DFT results

Si(110) surface with each topmost Si atom bonded to one H atom, etch step (*Si)(*SiH)2SiH + Cl2(g) → (*Si)(*SiH)2SiCl + HCl(g) (Cl2 replacing H), 1.25 nm² cell by r2SCAN+rVV10 → post-reaction outward dipole of the simulation cell minus that of the pre-reaction surface (any gas-phase product excluded) -0.11 e Å